{"compound": "gas-phase reaction Si(nBu)F3 → SiF3 + nBu", "method": "CCSD(T)//PBE0-D3(BJ)", "bond-breaking enthalpy at 298 K [kJ mol⁻¹]": 412.3}
{"compound": "gas-phase reaction ZnH(OEt) → ZnH + OEt", "method": "ωB97M-V//PBE0-D3(BJ)", "remark": "not checked against measurements; unsure, as CCSD(T) disagrees", "bond-breaking enthalpy at 298 K [kJ mol⁻¹]": 359.7, "Gibbs free energy of reaction at 298 K and 1 bar [kJ mol⁻¹]": 314, "Gibbs free energy of reaction at 500 K and 1 bar [kJ mol⁻¹]": 282, "Gibbs free energy of reaction at 700 K and 1 bar [kJ mol⁻¹]": 249}
{"compound": "gas-phase reaction SiH2(NEt2)2 → SiH2(NEt2) + NEt2", "method": "ωB97M(2)//PBE0-D3(BJ)", "remark": "not checked against measurements", "bond-breaking enthalpy at 298 K [kJ mol⁻¹]": 391.4}
{"compound": "gas-phase reaction B(OiPr)3 → B(OiPr)2 + OiPr", "method": "CCSD(T)//PBE0-D3(BJ)", "remark": "not checked against measurements", "bond-breaking enthalpy at 298 K [kJ mol⁻¹]": 574.2}
{"compound": "gas-phase reaction Al(Me-amd)3 → Al(Me-amd)2 + Me-amd", "system": "Me-amd: N,N'-dimethylacetamidinato", "method": "ωB97M(2)//PBE0-D3(BJ)", "remark": "not checked against measurements", "bond-breaking enthalpy at 298 K [kJ mol⁻¹]": 464.8}
{"compound": "gas-phase reaction Nb(O)Et3 → Nb(O)Et2 + Et", "method": "ωB97M-V//PBE0-D3(BJ)", "remark": "not checked against measurements", "bond-breaking enthalpy at 298 K [kJ mol⁻¹]": 254.8, "Gibbs free energy of reaction at 298 K and 1 bar [kJ mol⁻¹]": 208, "Gibbs free energy of reaction at 500 K and 1 bar [kJ mol⁻¹]": 173, "Gibbs free energy of reaction at 700 K and 1 bar [kJ mol⁻¹]": 139}
{"compound": "gas-phase reaction NiCl2(cod) → NiCl(cod) + Cl", "system": "cod: 1,5-cyclooctadiene", "method": "PBE0-D3(BJ)", "remark": "a ground state's spin is unsure", "bond-breaking enthalpy at 298 K [kJ mol⁻¹]": 259.7, "entropy change of the reaction at 298 K and 1 bar [J/(mol K)]": 134}
{"compound": "gas-phase reaction GeMe3(SiH3) → GeMe2(SiH3) + Me", "method": "ωB97M-V//PBE0-D3(BJ)", "bond-breaking enthalpy at 298 K [kJ mol⁻¹]": 322.6, "Gibbs free energy of reaction at 298 K and 1 bar [kJ mol⁻¹]": 272, "Gibbs free energy of reaction at 500 K and 1 bar [kJ mol⁻¹]": 237, "Gibbs free energy of reaction at 700 K and 1 bar [kJ mol⁻¹]": 202}